| Crystal | Space group | Case | Functional | Result |
|---|---|---|---|---|
| Cu4Ni3Hf2(001) surface | C2/m, no. 12 | thickness t = 12.0 Å | r2SCAN+rVV10 | density of states within about 0.2 eV of the Fermi level 0.491 states/eV per atom |
| Ru5V4Zr(110) surface | P4/mmm, no. 123 | thickness t = 8.4 Å | PBEsol | density of states within about 0.2 eV of the Fermi level 1.011 states/eV per atom |
| PtYbGe(001) surface | Pnma, no. 62 | thickness t = 11.2 Å | TM | density of states within about 0.2 eV of the Fermi level 0.510 states/eV per atom |
| Y6GaAs2 | P-62m | (10-10) surface, 20.3 Å film | r2SCAN+SOC | density of states within about 0.2 eV of the Fermi level 1.089 states/eV per atom |
| Ta8V | I4/mmm | (110) surface, 13.8 Å film | HISS | density of states within about 0.2 eV of the Fermi level 1.068 states/eV per atom |
| Co2RuGeSi2(110) surface | P4mm, no. 99 | thickness t = 4.1 Å | HSE06 | density of states within about 0.2 eV of the Fermi level 0.176 states/eV per atom; spin polarisation near the Fermi level 7.77 %; largest spin moment on one atom 1.421 μB |
| 1T-Ta2CS2 | P-3m1, no. 164 | - | r2SCAN+D3(BJ) | density of states within about 0.2 eV of the Fermi level 0.247 states/eV per atom |
| Al3PtHf3Ge2(10-10) surface | P-62m, no. 189 | thickness t = 11.7 Å | r2SCAN | density of states within about 0.2 eV of the Fermi level 0.491 states/eV per atom |
| SnSi8C(11-20) surface | R3m, no. 160 | thickness t = 7.5 Å | SCAN+rVV10 | density of states within about 0.2 eV of the Fermi level 0.225 states/eV per atom |
| Ta2Nb5 | - | (0001) film, about 13 Å thick ({111} on the underlying cubic axes) | HSE06 | density of states within about 0.2 eV of the Fermi level 0.950 states/eV per atom |
| Pt5Al | P4/mmm | (110) surface, 5.9 Å film | r2SCAN | density of states within about 0.2 eV of the Fermi level 1.042 states/eV per atom |
| TiSbSe4 | C2/m, no. 12 | - | r2SCAN-L | density of states within about 0.2 eV of the Fermi level 0.384 states/eV per atom |
| Fe3N2(001) surface | Pnma, no. 62 | thickness t = 22.0 Å | AM05 | density of states within about 0.2 eV of the Fermi level 0.878 states/eV per atom; spin polarisation near the Fermi level -26.81 %; largest spin moment on one atom 3.014 μB |
| CuRh8 | I4/mmm, no. 139 | - | mBEEF | density of states within about 0.2 eV of the Fermi level 1.572 states/eV per atom |
| MoNbN(100) surface | P4/nmm, no. 129 | thickness t = 12.3 Å | optB88-vdW | density of states within about 0.2 eV of the Fermi level 0.509 states/eV per atom |
| Pd2Cu7 | P-31m | (11-20) surface, 9.0 Å film | HISS | density of states within about 0.2 eV of the Fermi level 0.213 states/eV per atom |